Calculated properties

Ti<sub>2</sub>NiCoO<sub>6</sub> (space group R3) (+1.5% strain along [0001], no Poisson relaxation) was studied in rigid-ion Morse (force field), where its strain energy per atom equals 1.947 meV/atom and its uniaxial stress (+ tensile, − compressive) equals 3.907 GPa.
Within PET-OMat-S (machine-learned potential), Sn<sub>2</sub>Ag<sub>3</sub>Ni<sub>3</sub> (space group Amm2) (biaxially strained by -2% in the (001) plane) is found to have a strain energy per atom of 3.861 meV/atom and an average in-plane normal stress (+ tensile, − compressive) of -1.885 GPa.
Mo<sub>2</sub>WSi<sub>6</sub> (space group C222) (ε_[100] = +1%, uniaxial) was studied in PET-MAD-S 1.6 (machine-learned potential), where its strain energy per atom equals 1.431 meV/atom and its uniaxial stress (+ tensile, − compressive) equals 3.401 GPa.
Within GGA-PBE, Cd7S5Se2 (space group R3m) (-3% biaxial strain in the (0001) plane) is found to have a strain energy per atom of 14.06 meV/atom and an average in-plane normal stress (+ tensile, − compressive) of -2.781 GPa.
Within MACE-MPA-0 (machine-learned potential), FeCr<sub>3</sub>O<sub>6</sub> (space group R3) (biaxially strained by -3% in the (0001) plane) is found to have a strain energy per atom of 15.96 meV/atom and an average in-plane normal stress (+ tensile, − compressive) of -9.295 GPa.
ordered Mg<sub>2</sub>Si<sub>0.5</sub>Ge<sub>0.5</sub> (space group P4/mmm) (ε_[100] = +3%, uniaxial) was studied in GGA-PBE, where its strain energy per atom equals 5.782 meV/atom and its uniaxial stress (+ tensile, − compressive) equals 2.723 GPa.
Within SevenNet-0+D3(BJ) (machine-learned potential), ZnAgLuP<sub>2</sub> (space group P3m1) (ε_[0001] = -1%, uniaxial) is found to have a strain energy per atom of 0.521 meV/atom and a uniaxial stress (+ tensile, − compressive) of -0.901 GPa.
Be2C (space group Fm-3m) (+3% uniaxial strain along [110], other dimensions held) was studied in GGA-PBE, where its strain energy per atom equals 8.790 meV/atom and its uniaxial stress (+ tensile, − compressive) equals 13.40 GPa.
TaSbO5 (space group P2/m) (-2.4% biaxial strain in the (001) plane) was studied in PET-MAD-S 1.6 (machine-learned potential), where its strain energy per atom equals 22.48 meV/atom and its average in-plane normal stress (+ tensile, − compressive) equals -12.44 GPa.
hafnium indium carbide MAX phase (biaxially strained by +4.5% in the (0001) plane) was studied in GGA-PBE (remark: doubtful), where its strain energy per atom equals 63.42 meV/atom.
Within MACE-MPA-0 (machine-learned potential), CuCo<sub>7</sub> (space group C2/m) (ε_[001] = -0.5%, uniaxial) is found to have a strain energy per atom of 0.132 meV/atom and a uniaxial stress (+ tensile, − compressive) of -0.756 GPa.
2H-silicon carbide (biaxially strained by -1% in the (0001) plane) was studied in GFN1-xTB (tight binding), where its strain energy per atom equals 3.531 meV/atom and its average in-plane normal stress (+ tensile, − compressive) equals -5.075 GPa.
BST50 (space group Cm) ([100], [010] shear strain component = +5.4%) was studied in MACE-MPA-0 (machine-learned potential), where its strain energy per atom equals 3.002 meV/atom and its shear stress τ equals 1.703 GPa.
Within GGA-PBEsol, CsPbBr2I (space group P4/mmm) (-0.8% uniaxial strain along [110]) is found to have a strain energy per atom of 0.178 meV/atom and a uniaxial stress (+ tensile, − compressive) of -0.139 GPa.
Within PET-OMat-S (machine-learned potential), ordered Ge<sub>0.5</sub>Si<sub>2.5</sub>N<sub>4</sub> (space group R-3m) (biaxially strained by -1% in the (0001) plane) is found to have a strain energy per atom of 4.085 meV/atom and an average in-plane normal stress (+ tensile, − compressive) of -7.698 GPa.
An isolated sheet of MoSeTe (in-plane strain: +1%, biaxial) was studied in PET-MAD-S 1.6 (machine-learned potential), where its strain energy per atom equals 2.405 meV/atom and its average in-plane stress (tensile positive) equals 1.102 N/m.
AlTaF<sub>5</sub> (space group Immm) (biaxially strained by +3% in the (001) plane) was studied in PBE+D3(BJ) (remark: doubtful), where its strain energy per atom equals 9.882 meV/atom.
δ-MoN (space group P63mc) (+3% uniaxial strain along [0001], other dimensions held) was studied in MACE-MPA-0 (machine-learned potential) (remark: doubtful), where its strain energy per atom equals 21.80 meV/atom and its uniaxial stress (+ tensile, − compressive) equals 22.74 GPa.
Within GFN1-xTB (tight binding), wurtzite Si<sub>0.5</sub>Ge<sub>0.5</sub> (space group P6<sub>3</sub>mc) (biaxially strained by +4.5% in the (0001) plane) is found to have a strain energy per atom of 41.98 meV/atom and an average in-plane normal stress (+ tensile, − compressive) of 5.756 GPa.
ReO3-type tungsten(VI) oxide (+1.6% (110) biaxial strain, out-of-plane dimension fixed) was studied in WC, where its strain energy per atom equals 12.55 meV/atom and its average in-plane normal stress (+ tensile, − compressive) equals 8.749 GPa.
manganese selenide (space group R-3m) (+1.5% (0001) biaxial strain, out-of-plane dimension fixed) was studied in PET-OMat-S (machine-learned potential), where its strain energy per atom equals 3.050 meV/atom and its average in-plane normal stress (+ tensile, − compressive) equals 1.655 GPa.
Cr<sub>4</sub>InAgSe<sub>8</sub> (space group F-43m) (biaxially strained by -0.75% in the (111) plane) was studied in MACE-MPA-0 (machine-learned potential), where its strain energy per atom equals 0.837 meV/atom and its average in-plane normal stress (+ tensile, − compressive) equals -0.789 GPa.
Within revTPSS, In2GaPSb2 (space group I-4m2) (-2% uniaxial strain along [001]) is found to have a strain energy per atom of 1.890 meV/atom and a uniaxial stress (+ tensile, − compressive) of -0.894 GPa.
Within GGA-PBEsol, CsCl-type ZnAg (ε_[110] = +2.25%, uniaxial) (remark: doubtful: the k-mesh, or the interpolation on it, may be too coarse) is found to have a strain energy per atom of -1.334 meV/atom and a uniaxial stress (+ tensile, − compressive) of 1.004 GPa.
Within rev-vdW-DF2, an isolated sheet of Sb<sub>2</sub>Se<sub>2</sub>Te (in-plane strain: +1.5%, biaxial) is found to have a strain energy per atom of 3.533 meV/atom and an average in-plane stress (tensile positive) of 1.228 N/m.
Within PET-MAD-S 1.6 (machine-learned potential), B1 aluminum nitride (+1.6% (111) biaxial strain, out-of-plane dimension fixed) is found to have a strain energy per atom of 8.040 meV/atom and an average in-plane normal stress (+ tensile, − compressive) of 9.652 GPa.
ordered InP<sub>0.5</sub>As<sub>0.5</sub> (space group P-4m2) (ε_[001] = +2%, uniaxial) was studied in GFN1-xTB (tight binding), where its strain energy per atom equals 1.325 meV/atom and its uniaxial stress (+ tensile, − compressive) equals 0.780 GPa.
Within GGA-PBEsol, C<sub>3</sub>Si (space group P-4m2) (biaxially strained by -1% in the (001) plane) is found to have a strain energy per atom of 3.381 meV/atom and an average in-plane normal stress (+ tensile, − compressive) of -6.481 GPa.
Ruddlesden-Popper barium orthostannate (space group I4/mmm) (biaxially strained by +1.5% in the (110) plane) was studied in BLYP, where its strain energy per atom equals 4.484 meV/atom and its average in-plane normal stress (+ tensile, − compressive) equals 2.639 GPa.
cubic BaSnO3 (space group Pm-3m) (+1.5% biaxial strain in the (111) plane) was studied in GGA-PBE, where its strain energy per atom equals 5.225 meV/atom and its average in-plane normal stress (+ tensile, − compressive) equals 4.006 GPa.
rock-salt LaN (space group Fm-3m) (-2.4% uniaxial strain along [001]) was studied in GGA-PBEsol, where its strain energy per atom equals 5.993 meV/atom and its uniaxial stress (+ tensile, − compressive) equals -4.767 GPa.
Within MACE-MPA-0 (machine-learned potential), ordered Sn<sub>0.5</sub>Si<sub>0.5</sub>C (space group P3m1) (-2.25% (0001) biaxial strain, out-of-plane dimension fixed) is found to have a strain energy per atom of 16.51 meV/atom and an average in-plane normal stress (+ tensile, − compressive) of -8.922 GPa.